Al₃Nb₂Ni (#166) | HSE06 | computed band gap 0.0 eV
ordered In₀.₂Ga₀.₈As₀.₈Sb₀.₂ (#8) | r2SCAN | computed band gap 0.4 eV
GeInTe₃ (010) (#11), thickness t = 8.5 Å | HSE06 | computed band gap 0.0 eV
ordered Bi₂S₀.₅Se₀.₅Te₂ (#8) | LDA | computed band gap 0.6 eV
CGe₂Si₇ (#160) | sX-LDA | computed band gap 0.0 eV
Ba₆O₈Ti (#225) | TASK | computed band gap 3.8 eV
ordered GaTe₀.₂₅Se₀.₂₅S₀.₅ (#6), two-dimensional structure, layer count 2 | GW (G₀W₀@r2SCAN) | computed band gap 2.6 eV
thortveitite-type Sc2Ge2O7 (C2/m), (110) surface, 10.3 Å film | HSEsol | computed band gap 5.9 eV
AgCuLa₂ (100) (#31), thickness t = 7.0 Å | HSE06 | computed band gap 0.0 eV
O₇PV₃ (#160) | HSE06 | computed band gap 2.8 eV
Ru₂Ta₃W (001) (#74), thickness t = 13.4 Å | HSE06 | computed band gap 0.0 eV
MoPtS₆Sn (#5) | HSE06 | computed band gap 0.4 eV